{"compound": "NiVZr", "space_group": "Imma, no. 74", "method": "DFT-r2SCAN", "states at the Fermi level per eV per atom of its element (Zr 4d)": 1.10, "states at the Fermi level per eV per atom of its element (V 3d)": 1.46, "states at the Fermi level per eV per atom of its element (Ni 3d)": 0.72}
{"compound": "CoNi4Zn", "space_group": "P4/mmm, no. 123", "method": "DFT-r2SCAN", "states at the Fermi level per eV per atom of its element (Co 3d)": 0.90, "states at the Fermi level per eV per atom of its element (Ni 3d)": 0.78, "states at the Fermi level per eV per atom of its element (Zn 3d)": 0.012}
{"compound": "Pd3ZnIn3", "space_group": "R-3m", "method": "DFT-r2SCAN", "states at the Fermi level per eV per atom of its element (Pd 4d)": 0.24, "states at the Fermi level per eV per atom of its element (Zn 3d)": 0.007, "states at the Fermi level per eV per atom of its element (In 5s)": 0.088, "states at the Fermi level per eV per atom of its element (In 5p)": 0.43}
{"compound": "Be23Ti6", "space_group": "Fm-3m, no. 225", "method": "DFT-r2SCAN", "states at the Fermi level per eV per atom of its element (Ti 3d)": 0.90}
{"compound": "TeTi3", "space_group": "I-4, no. 82", "method": "DFT-r2SCAN", "states at the Fermi level per eV per atom of its element (Ti 3d)": 0.84, "states at the Fermi level per eV per atom of its element (Te 5s)": 0.009, "states at the Fermi level per eV per atom of its element (Te 5p)": 0.042}
{"compound": "Hf2Rh3Zr3", "space_group": "Immm, no. 71", "method": "DFT-r2SCAN", "states at the Fermi level per eV per atom of its element (Hf 5d)": 0.94, "states at the Fermi level per eV per atom of its element (Zr 4d)": 0.86, "states at the Fermi level per eV per atom of its element (Rh 4d)": 0.65}
{"compound": "AsCoGePt", "space_group": "P3m1, no. 156", "method": "DFT-r2SCAN", "states at the Fermi level per eV per atom of its element (Co 3d)": 0.82, "states at the Fermi level per eV per atom of its element (Pt 5d)": 0.25, "states at the Fermi level per eV per atom of its element (Ge 4s)": 0.043, "states at the Fermi level per eV per atom of its element (Ge 4p)": 0.25, "states at the Fermi level per eV per atom of its element (As 4s)": 0.049, "states at the Fermi level per eV per atom of its element (As 4p)": 0.35}
{"compound": "Ca7In2Ga", "space_group": "C2/c", "method": "DFT-r2SCAN", "states at the Fermi level per eV per atom of its element (Ca 3d)": 0.27, "states at the Fermi level per eV per atom of its element (In 5s)": 0.008, "states at the Fermi level per eV per atom of its element (In 5p)": 0.82, "states at the Fermi level per eV per atom of its element (Ga 4s)": 0.008, "states at the Fermi level per eV per atom of its element (Ga 4p)": 0.65}
{"compound": "CoPt4Cu2", "space_group": "Cmmm", "method": "DFT-r2SCAN", "states at the Fermi level per eV per atom of its element (Co 3d)": 1.01, "states at the Fermi level per eV per atom of its element (Pt 5d)": 0.66, "states at the Fermi level per eV per atom of its element (Cu 3d)": 0.24}
{"compound": "Al5CuPd6", "space_group": "Immm, no. 71", "method": "DFT-r2SCAN", "states at the Fermi level per eV per atom of its element (Pd 4d)": 0.23, "states at the Fermi level per eV per atom of its element (Cu 3d)": 0.12, "states at the Fermi level per eV per atom of its element (Al 3p)": 0.35}
{"compound": "AlFe4Hf3", "space_group": "P4/mmm, no. 123", "method": "DFT-r2SCAN", "states at the Fermi level per eV per atom of its element (Hf 5d)": 0.23, "states at the Fermi level per eV per atom of its element (Fe 3d)": 0.27, "states at the Fermi level per eV per atom of its element (Al 3p)": 0.21}
{"compound": "NTi3Zn", "space_group": "P63/mmc, no. 194", "method": "DFT-r2SCAN", "states at the Fermi level per eV per atom of its element (Ti 3d)": 0.45, "states at the Fermi level per eV per atom of its element (Zn 3d)": 0.012, "states at the Fermi level per eV per atom of its element (N 2p)": 0.028}
{"compound": "GaSbTe2", "space_group": "R-3m, no. 166", "method": "r2SCAN+rVV10", "states at the Fermi level per eV per atom of its element (Ga 4s)": 0.005, "states at the Fermi level per eV per atom of its element (Ga 4p)": 0.033, "states at the Fermi level per eV per atom of its element (Sb 5s)": 0.001, "states at the Fermi level per eV per atom of its element (Sb 5p)": 0.060, "states at the Fermi level per eV per atom of its element (Te 5s)": 0.001, "states at the Fermi level per eV per atom of its element (Te 5p)": 0.014}
{"compound": "Nb3PTe3", "space_group": "P63/m, no. 176", "method": "DFT-r2SCAN", "states at the Fermi level per eV per atom of its element (Nb 4d)": 0.71, "states at the Fermi level per eV per atom of its element (P 3p)": 0.074, "states at the Fermi level per eV per atom of its element (Te 5s)": 0.006, "states at the Fermi level per eV per atom of its element (Te 5p)": 0.14}
{"compound": "InSc2Zn", "space_group": "Fm-3m, no. 225", "method": "DFT-r2SCAN", "states at the Fermi level per eV per atom of its element (Sc 3d)": 1.29, "states at the Fermi level per eV per atom of its element (Zn 3d)": 0.015, "states at the Fermi level per eV per atom of its element (In 5s)": 0.015, "states at the Fermi level per eV per atom of its element (In 5p)": 0.067}
{"compound": "Ag2CaMg9", "space_group": "I41/amd, no. 141", "method": "DFT-r2SCAN", "states at the Fermi level per eV per atom of its element (Ca 3d)": 0.95, "states at the Fermi level per eV per atom of its element (Ag 4d)": 0.024}
{"compound": "Cr2VW", "space_group": "Fm-3m, no. 225", "method": "DFT-r2SCAN", "states at the Fermi level per eV per atom of its element (V 3d)": 0.46, "states at the Fermi level per eV per atom of its element (W 5d)": 0.31, "states at the Fermi level per eV per atom of its element (Cr 3d)": 0.45}
{"compound": "CuIrMg2", "space_group": "P4/mmm, no. 123", "method": "DFT-r2SCAN", "states at the Fermi level per eV per atom of its element (Ir 5d)": 0.38, "states at the Fermi level per eV per atom of its element (Cu 3d)": 0.086}
{"compound": "Li2YTl", "space_group": "Fm-3m", "method": "DFT-r2SCAN", "states at the Fermi level per eV per atom of its element (Y 4d)": 0.65, "states at the Fermi level per eV per atom of its element (Tl 6s)": 0.002, "states at the Fermi level per eV per atom of its element (Tl 6p)": 0.056}
{"compound": "InS4Tl2U", "space_group": "P2/m, no. 10", "method": "r2SCAN+rVV10", "states at the Fermi level per eV per atom of its element (Tl 6s)": 0.006, "states at the Fermi level per eV per atom of its element (Tl 6p)": 0.13, "states at the Fermi level per eV per atom of its element (In 5s)": 0.38, "states at the Fermi level per eV per atom of its element (In 5p)": 0.017, "states at the Fermi level per eV per atom of its element (U 6d)": 0.33, "states at the Fermi level per eV per atom of its element (U 5f)": 0.56}
{"compound": "Ba8O18Pt4Y3", "space_group": "Pm-3m, no. 221", "method": "DFT-r2SCAN", "states at the Fermi level per eV per atom of its element (Ba 5d)": 0.055, "states at the Fermi level per eV per atom of its element (Y 4d)": 0.079, "states at the Fermi level per eV per atom of its element (Pt 5d)": 1.71, "states at the Fermi level per eV per atom of its element (O 2p)": 0.32}
{"compound": "NbNiRhTa", "space_group": "P4mm, no. 99", "method": "DFT-r2SCAN", "states at the Fermi level per eV per atom of its element (Ta 5d)": 0.40, "states at the Fermi level per eV per atom of its element (Nb 4d)": 0.49, "states at the Fermi level per eV per atom of its element (Ni 3d)": 0.34, "states at the Fermi level per eV per atom of its element (Rh 4d)": 0.47}
{"compound": "Co2Sc3B2N3", "space_group": "I4/mmm", "method": "DFT-r2SCAN", "states at the Fermi level per eV per atom of its element (Co 3d)": 0.75, "states at the Fermi level per eV per atom of its element (Sc 3d)": 0.18, "states at the Fermi level per eV per atom of its element (B 2p)": 0.057, "states at the Fermi level per eV per atom of its element (N 2p)": 0.030}
{"compound": "Ti3GeC", "space_group": "Cmcm", "method": "DFT-r2SCAN", "states at the Fermi level per eV per atom of its element (Ti 3d)": 0.90, "states at the Fermi level per eV per atom of its element (Ge 4s)": 0.007, "states at the Fermi level per eV per atom of its element (Ge 4p)": 0.15, "states at the Fermi level per eV per atom of its element (C 2p)": 0.053}